DFT results

* second transition state in the aqueous oxidation of the Ge-H bond of Ge(GeH3)2F-H (a cluster model of germanium) by peracetic acid, 3 further explicit waters, etchant at 1 mol/L, multistep oxidation; at this point: Ge-O forms, H-O forms, Ge-H breaks and O-O breaks: ωB97M-V/SMD//B3LYP-D4 (remark: probably too high, as this functional overestimates saddles with a long O-O bond) Wiberg bond index (WBI) for the Ge-H bond to the departing group 0.67, IAO charge on the central Ge atom 0.63 e, net atomic charge of the leaving H from IAO population analysis 0.00 e, Ge-O WBO (bond being formed) 0.10